Crystal	Space group	Functional	Remark	top zone-centre optical mode [cm-1]
Rb2SeI6	Fm-3m	GGA-PBEsol	without LO-TO splitting	187
HgV	P2_1/m	MACE-MPA-0 (machine-learned potential)	without LO-TO splitting	206
MgZr3Ir2NiIn2	Amm2	SevenNet-0 (machine-learned potential)	without LO-TO splitting	290
HgZn5Te6	P1	Stillinger-Weber (force field)	doubtful: it relaxed to a cell whose proportions differ from the given one's by over 8%; without LO-TO splitting	243
CdKRbO2	I4mm	MACE-MPA-0+D3(BJ) (machine-learned potential)	without LO-TO splitting	621
Al3InSbAs3	P3m1	GGA-PBEsol	without LO-TO splitting	367
Mn2EuLaO6	P4/mmm	PET-OMat-S (machine-learned potential)	without LO-TO splitting	608
LaFe2Ga	P63/mmc	HSE	without LO-TO splitting	244